First-principles data

formula & symmetry & functional & result \\
\hline
Cl$_6$MnPa & P$\bar{3}$1m & HSE06 hybrid DFT & calculated direct band gap 2.62 eV \\
Sn2SeI2 & R-3m & HSE06 hybrid DFT & calculated direct band gap 1.07 eV; calculated E$_{gap}$ with SO coupling 0.94 eV; calculated direct band gap with SOC 0.94 eV \\